DFT results

| compound | space group | system | functional | result | experiment |
|---|---|---|---|---|---|
| Sr2ZnWO6 | I4/m | - | DFT (r2SCAN) | maximum polar-mode LO frequency ω<sub>LO</sub> 751 cm^-1 | - |
| Sc3Te2S2 | C2/m | at 300 K | DFT (r2SCAN) | median mean free path of heat-carrying phonons 44 nm; thermal-conductivity-weighted median phonon group velocity 2.4 km/s; median phonon scattering time for heat-carrying modes 17 ps | - |
| triclinic SrTi<sub>4</sub>O<sub>8</sub> | P-1, #2 | - | r²SCAN+U | mean phonon frequency ⟨ω⟩ for Sr atoms 120 cm^-1; mean phonon frequency ⟨ω⟩ for Ti atoms 296 cm^-1; mean phonon frequency ⟨ω⟩ for O atoms 436 cm^-1 | - |
| I-Cu<sub>2</sub>WSe<sub>4</sub> | - | - | r²SCAN and r²SCAN+rVV10 | ordinary refractive index 2.819; n (E ∥ c) 2.446 | - |
| BaAgSF | P4/nmm | - | DFT (r2SCAN) | static dielectric constant ε<sub>0</sub> 16 | - |
| monoclinic KDyP<sub>4</sub>O<sub>12</sub> | C2/c, #15 | - | DFT (r2SCAN) | ε<sub>inf</sub> 2.60; refractive index 1.61; birefringence 0.008; sub-bandgap reflectance 0.055; electronic polarizability volume 19.4 Å³ per formula unit; maximum polar-mode LO frequency ω<sub>LO</sub> 1357 cm^-1 | - |
| 2H-CsNiF<sub>3</sub> | - | - | hybrid DFT (HSE06) | ε<sub>inf</sub> 2.25; refractive index 1.50; birefringence 0.036; sub-bandgap reflectance 0.040; electronic polarizability volume 6.19 Å³ per formula unit | refractive index = 1.5102 (at 589 nm, greatest principal value) |
| rhombohedral Mg<sub>3</sub>Ni<sub>5</sub>O<sub>8</sub> | R-3m, #166 | - | hybrid DFT (HSE06) | ε<sub>inf</sub> 4.11; refractive index 2.03; birefringence 0.015; sub-bandgap reflectance 0.115; electronic polarizability volume 17.9 Å³ per formula unit | - |